DFT results

formula, space group, theory, mean atomic volume [Å³ per atom]
GeSi2N4, "Cc, monoclinic", GGA-PBE, 10.4
RbGaCuAs2, "P-4m2, tetragonal", DFT-LDA, 25.0